Task: estimate the DFT-r2SCAN result for rhombohedral Sr8Ir4CoPd3 (#160).
Answer: average volume per atom 33.1 Å³/atom

Task: estimate the DFT-PBEsol result for cubic BaSrScHfO6 (#216).
Answer: formation energy per atom -3.13 eV per atom